Simulation summary

formula	space group	case	theory	remark	result
HfCrN2	P-6m2	-	DFT-PBEsol	-	DOS near E_F (about ±0.2 eV) 0.496 states/eV per atom; average v_F 2.876 10⁵ m/s; spin polarization ratio near the Fermi energy 35.30 %; largest local spin magnetic moment μ_spin 1.699 μ_B
orthorhombic VNiAs	No. 62	-	DFT-PBE	-	formation energy -0.4 eV atom⁻¹
In4PAs3	R3m	+1.5% biaxial strain in the (0001) plane	GFN1-xTB (tight binding)	-	mean atomic volume 28 Å³ per atom
tetragonal Li2NiSn2	No. 141	-	DFT-PBE	-	lattice constant a 4.408 Å; c-axis length 18.87 Å
cubic NaMg4Sc	No. 216	-	DFT-PBEsol	-	lowest Γ-point phonon frequency excluding acoustic modes (imaginary reported as negative) 81.86 cm^-1
Bi5SbSeTe8	-	nanosheet, both in-plane lattice constants changed by -2%	HSE06@PBE	-	VBM depth below vacuum 5.4 eV
GeCSi2O8	C2	-	DFT-PBEsol	-	calculated bandgap energy 4.4 eV
tetragonal ordered W0.875Mo0.125	No. 115	-0.8% strain applied along the [001] axis	GFN1-xTB (tight binding)	-	mean atomic volume 18 Å³ per atom
rhombohedral Hf4CrCN4	No. 160	with the lattice vectors of Hf4TiCN4	DFT (r2SCAN)	-	magnetic moment per atom 0.3 μB per atom
As2O5	Fdd2	on the lattice of P2O5	PBE+D3	-	calculated direct band gap 1.660 eV
monoclinic Ti3MoSi3Ge	No. 6	-	DFT-PBE	-	DOS near E_F (about ±0.2 eV) 0.629 states/eV per atom
Hf5Nb3C8	P4/mmm	+1.5% biaxial strain in the (100) plane, other dimensions held	DFT-PBEsol	doubtful	strain-induced change in total energy 10.64 meV/atom